First-principles data

optB86b-vdW run on 2L WSe2 (R-type, AbA BcB → AbA CaC sliding), at +1% biaxial strain, sites lettered from the bottom, anions in capitals (remark: not checked against measurements; sensitive to the choice of valence shells) finished: interlayer binding energy = 24.45 meV/Å², sliding barrier = 16.55 meV per unit cell, sliding barrier per area = 1.724 meV/Å², peak interlayer shear stress = 454 MPa
r²SCAN+rVV10 run on 5-layer stack of BN in Ab Bc Ca Ac Ca stacking, sites lettered from the bottom, anions in capitals (remark: not checked against measurements) finished: interlayer binding energy (per interface) = 21.43 meV/Å², electrostatic potential step (vacuum above minus below) = 244.1 mV, out-of-plane 2D polarization (positive upward) = 2.161 pC/m
r²SCAN+rVV10 run on 3-layer stack of WSi2N4 in AbBcBbA BaAcAaB AbBcBbA stacking, sites lettered from the bottom, anions in capitals (remark: not checked against measurements) finished: interlayer binding energy (per interface) = 30.20 meV/Å², electrostatic potential step (vacuum above minus below) = 0.0 mV, out-of-plane 2D polarization (positive upward) = 0.000 pC/m
rev-vdW-DF2 run on antiparallel bilayer of ZrS2 on H-MoTe2 sliding from AbA BaC to AbA CbA stacking, sites lettered from the bottom, anions in capitals, strained to a common lattice (remark: not checked against measurements; rough, as the gap is nearly or fully closed; sensitive to the choice of valence shells) finished: interlayer binding energy (in AbA CbA stacking) = 22.84 meV/Å², sliding barrier (out of AbA CbA stacking) = 29.65 meV per unit cell, sliding barrier per area (out of AbA CbA stacking) = 2.663 meV/Å², sliding barrier (out of AbA BaC stacking) = 7.54 meV per unit cell, peak interlayer shear stress (out of AbA CbA stacking) = 562 MPa
r²SCAN+rVV10 run on a 5-layer stack of GaSe in AbbA BccB CaaC AbbA BccB stacking, sites lettered from the bottom, anions in capitals (remark: not checked against measurements) finished: interlayer binding energy (per interface) = 15.05 meV/Å², electrostatic potential step (vacuum above minus below) = -70.7 mV, out-of-plane 2D polarization (positive upward) = -0.626 pC/m
LDA run on 5-layer stack of WS2 in AbA CaC AbA BaB AcA stacking, sites lettered from the bottom, anions in capitals (remark: not checked against measurements; the LDA lacks long-range dispersion) finished: interlayer binding energy (per interface) = 12.23 meV/Å²
optB86b-vdW run on monolayer GaSe-type AlTe on a polar monolayer of α-In2Se3, 1×1 on 1×1 cells, the polar layer strained to fit, the polar layer's dipole towards GaSe-type AlTe, which lies on its fourfold side (remark: not checked against measurements) finished: interlayer binding energy = 19.18 meV/Å², interlayer spacing between the facing atomic planes = 3.160 Å, electrostatic potential step (vacuum above minus below) = 1.310 V
optB86b-vdW run on a bilayer of H-MoSTe (S-Mo-Te from the bottom) on MoSe2 sliding from AbA BaB to AbA CbC stacking, sites lettered from the bottom, anions in capitals, strained to a common lattice (remark: not checked against measurements; sensitive to the choice of valence shells) finished: interlayer binding energy (in AbA BaB stacking) = 25.07 meV/Å², sliding barrier (out of AbA BaB stacking) = 18.68 meV per unit cell, sliding barrier per area (out of AbA BaB stacking) = 1.963 meV/Å², sliding barrier (out of AbA CbC stacking) = 11.16 meV per unit cell, peak interlayer shear stress (out of AbA BaB stacking) = 459 MPa
LDA run on sliding vdW heterobilayer (top layer PtSe2, bottom layer SnS2, 0° twist, initial stacking AbC AbC, final stacking AbC BcA), sites lettered from the bottom, anions in capitals, strained to a common lattice (remark: not checked against measurements; the LDA lacks long-range dispersion) finished: interlayer binding energy (in AbC AbC stacking) = 13.80 meV/Å²
rev-vdW-DF2 run on bilayer of MoSSe (S-Mo-Se from the bottom) on MoSSe (Se-Mo-S from the bottom) sliding from AbA BcB to AbA CaC stacking, sites lettered from the bottom, anions in capitals (remark: not checked against measurements; sensitive to the choice of valence shells) finished: interlayer binding energy = 22.72 meV/Å², sliding barrier = 17.74 meV per unit cell, sliding barrier per area = 1.966 meV/Å², peak interlayer shear stress = 534 MPa
optB86b-vdW run on a bilayer of α-In2Se3-type In2S3 (fourfold side down) sliding from AbBcA BcCaB to AbBcA CaAbC stacking, sites lettered from the bottom, anions in capitals (remark: not checked against measurements; rough, as the gap is nearly or fully closed; a layer's own planes slip at some shifts, so it may keep its form only by symmetry; sensitive to the choice of valence shells) finished: interlayer binding energy (in AbBcA BcCaB stacking) = 19.76 meV/Å², peak interlayer shear stress (out of AbBcA BcCaB stacking) = 400 MPa
LDA run on antiparallel bilayer of CdI2-type CaCl2 on InSe sliding from AbbA BaC to AbbA CbA stacking, sites lettered from the bottom, anions in capitals, strained to a common lattice (remark: not checked against measurements; the LDA lacks long-range dispersion) finished: interlayer binding energy (in AbbA BaC stacking) = 7.89 meV/Å²
optB86b-vdW run on 2L-PtS2 (antiparallel, AbC AcB → AbC BaC sliding), at +2% biaxial strain, sites lettered from the bottom, anions in capitals (remark: not checked against measurements; sensitive to the choice of valence shells) finished: interlayer binding energy = 23.92 meV/Å², sliding barrier = 27.06 meV per unit cell, sliding barrier per area = 2.392 meV/Å², peak interlayer shear stress = 581 MPa
optB86b-vdW run on parallel bilayer of SnSe2 sliding from AbC AbC to AbC BcA stacking, sites lettered from the bottom, anions in capitals (remark: not checked against measurements; sensitive to the choice of valence shells) finished: interlayer binding energy (in AbC AbC stacking) = 21.40 meV/Å², sliding barrier (out of AbC AbC stacking) = 40.26 meV per unit cell, sliding barrier per area (out of AbC AbC stacking) = 3.168 meV/Å², sliding barrier (out of AbC BcA stacking) = 5.25 meV per unit cell, peak interlayer shear stress (out of AbC AbC stacking) = 556 MPa
optB86b-vdW run on bilayer of PtSSe (S-Pt-Se from the bottom) on H-MoTe2 sliding from AbA BcA to AbA CaB stacking, sites lettered from the bottom, anions in capitals, strained to a common lattice (remark: not checked against measurements; sensitive to the choice of valence shells) finished: interlayer binding energy (in AbA BcA stacking) = 26.51 meV/Å², sliding barrier (out of AbA BcA stacking) = 40.27 meV per unit cell, sliding barrier per area (out of AbA BcA stacking) = 3.651 meV/Å², sliding barrier (out of AbA CaB stacking) = 17.45 meV per unit cell, peak interlayer shear stress (out of AbA BcA stacking) = 832 MPa
r²SCAN+rVV10 run on stack of α-In2Se3 (fourfold side down), α-In2Se3 (fourfold side down) and α-In2Se3 (fourfold side up) (bottom to top) in AbBcA CaAbC BaCcB stacking, sites lettered from the bottom, anions in capitals (remark: not checked against measurements; rough, as the gap is nearly or fully closed) finished: interlayer binding energy (per interface) = 15.94 meV/Å², electrostatic potential step (vacuum above minus below) = -1079.3 mV, out-of-plane 2D polarization (positive upward) = -9.556 pC/m